Calculated properties

amorphous SiO$_2$ bearing 4.1 Si-CH$_3$ per nm², with adsorbed HfBr$_4$, molecular adsorption, coverage 0.69 nm⁻² by r2SCAN+rVV10 (remark: one small patch, and a learned potential made the glass) => closest bonding distance of adsorbate Hf to surface O 2.35 Å, largest adsorption-induced change in Br-Hf bond length 0.110 Å